Calculated properties

1. BaSrIr2 (space group Pmc2_1): PET-OMAD-S (machine-learned potential) formation energy -0.1 eV/atom